When vanadium on the Hf site in strontium hafnate (SrHfO₃) (space group No. 167) (1 out of 6) is calculated with DFT-PBEsol, the substitutional energy is 3.50 eV.

We ran DFT-PBEsol on ordered Ba₀.₅Sr₀.₅Al₂S₄ (space group No. 21) and found that its V/N is 23.9 Å³ per atom.

When rock-salt tin selenide is calculated with DFT (LDA), the theoretical electronic gap between occupied and empty levels is 0.065 eV.

We ran DFT-r2SCAN on neutral O at an interstitial site in Pt₂Ge (space group No. 139) (24-atom simulation cell, Ge-rich chemical potentials) and found that its energy of formation is 0.89 eV.

We ran DFT-r2SCAN on Hf3Ni4Si4 (space group Immm) and found that its unit-cell parameter a is 3.826 Å, its b-axis length is 6.330 Å and its c lattice constant is 12.57 Å.

When the (110) surface plane of Zr₂Ni₂In (space group No. 65) (7.5 Å thick) is calculated with DFT-HSE06, the WF is 3.59 eV.

When the (100) surface of AgCu6 (space group Immm) (6.6 Å film) is calculated with DFT-r2SCAN, the surface formation energy is 1.61 J/m².

We ran optPBE-vdW on Ge substituting for In in MgTiPdIn (space group P4mm) (1 in 8) and found that its substitutional energy is -0.19 eV.